Calculated properties

We ran DD-PBE0 on HSE06 geometries on Ir on Ga's site in wurtzite GaN (P63mc) (charge 0, spin 1, about Cs symmetry, nucleus: Ga with 4 N at 1.93 to 1.95 Å, 3.15 Å from the atom with the most spin, mean of 2 alike) (remark: the isotropic part lacks core polarization) and found that its Fermi contact term for ⁶⁹Ga is 9.67 MHz and its axial hyperfine coupling constant b of ⁶⁹Ga (with A∥ = a + 2b) is -1.16 MHz.